DFT results

Compound	Space group	Theory	Formation energy from the elements [eV/atom]
MgTi2Rh3	P4/mmm	DFT-PBEsol	-0.76